We ran r2SCAN on Al-doped 4H-SiC (10^19.95 cm⁻³) grown at 2100 °C with an anion share of 1 and found that its log₁₀(p/cm⁻³) is 19.32, its acceptor ionization energy EA is 0.160 eV, its log₁₀ solid solubility (cm⁻³) is 20.57 and its supersaturation Δμ is -0.628 eV.